1. A-lanthanum sesquioxide, (Al_La–Hf_La) defect complex, charge -1, C1 symmetry, local vibrational mode: the 2nd highest of 4 found about its light atoms: PBEsol at r2SCAN's lattice (remark: its lab check passed, but had no case like this) ω_harm 659 1/cm
2. orthorhombic YF3 (Pnma), Re on Y's site: HSE06 (remark: this charge state isn't settled) d_NN(Re–F) at q = -3 2.04 Å, off-center displacement of Re (charge state -3) 1.24 Å, d_NN(Re–F) at q = -4 2.09 Å, off-center displacement of Re (charge state -4) 1.28 Å
3. single layer SiGeSe2 of SnS type (upper: Si and Se, lower: Ge and Se), relaxed from a polar start: LDA (remark: not checked against measurements; another form is lower than the polar one) valence-band maximum (VBM) vs. vacuum above the slab -4.381 eV, E_CBM w.r.t. the vacuum above the top surface -3.817 eV
4. amorphous oxide with a metal composition of In:Ga:Zn = 5:1:6, Zn atom (with a share of the trapped electrons; neighbours O at 1.87, 2.04 and 2.10 Å; nearest metal In at 2.52 Å; 3.88 Å from the defect) at interstitial H (charge -1; as a hydroxyl; nearest metals Zn at 2.3 Å, Zn at 2.6 Å, In at 2.7 Å, In at 2.9 Å and In at 2.9 Å): r2SCAN (remark: a learned potential made the glass; it may ionize in a larger cell; metals trap two of the electrons, and in HSE06 such forms are almost never as stable as charge +1; includes a lasting rearrangement of the glass) defect-induced increase in the s-electron population of the atom's sphere 0.06
5. β-Si3N4(0001) functionalized with 6.0 NH2 and 6.0 NH per square nanometer, reaction N-SiH(NH2)(NMe2)* + NH3 → N-SiH(NH2)2* + HNMe2 (co-reactant's ligand exchange; following N-H* + SiH(NMe2)3 → N-SiH(NMe2)2* + HNMe2 and then N-SiH(NMe2)2* + NH3 → N-SiH(NH2)(NMe2)* + HNMe2; the grafted Si is bonded to one NH of the surface), A_cell = 1.50 nm²: transition-state theory on HSE06-D3(BJ)//r2SCAN+rVV10 (remark: r2SCAN+rVV10 missed its lab check on barriers) log10(r/s⁻¹) per free site from the gas at 1 Torr and 100 °C -13.0, log10(r/s⁻¹) per free site from the gas at 1 Torr and 200 °C -9.9, log10(r/s⁻¹) per free site from the gas at 1 Torr and 300 °C -7.9, log10(r/s⁻¹) per free site from the gas at 1 Torr and 400 °C -6.4, lg(k/s⁻¹) for passage over the barrier from the adsorbed state at 100 °C -7.5, lg(k/s⁻¹) for passage over the barrier from the adsorbed state at 200 °C -3.7
6. Pd4 cluster adsorbed on clean ZrN(100), adsorption only, no surface reaction: r2SCAN+rVV10 (remark: this method missed its lab check; the program warned about an electronic state; the flat form isn't level) total energy difference, heaped or upright configuration minus flat-lying configuration -0.19 eV
7. non-crystalline Ga-Zn oxide of metal composition Ga:Zn = 2:1, Ga atom (with a share of the trapped electrons; neighbours O at 1.86, 1.87 and 1.92 Å; nearest metal Ga at 2.43 Å; 2.77 Å from the defect) at an O vacancy (charge 0; the missing O was bonded to 3 Ga; nearest metals Ga at 1.4 Å, Ga at 2.2 Å, Ga at 2.8 Å, Zn at 3.3 Å and Ga at 3.3 Å): r2SCAN (remark: such values missed their lab check; a learned potential made the glass) C_Q (e²qQ/h) of ⁷¹Ga -20.7 MHz, asymmetry η_Q of the quadrupole coupling tensor 0.73
8. Si-Si bond cleavage in SiH2(SiH3)-SiH3 (a cluster model of silicon) by OH⁻ in aqueous solution, microsolvated by 2 extra waters, 1 mol/L etchant, associative route: PBE0-D3(BJ)/SMD//B3LYP-D4 (remark: this method missed its lab check) relative free energy of the product complex (PC) at 25 °C, with the sum of the isolated reactants set to zero -56.4 kJ mol⁻¹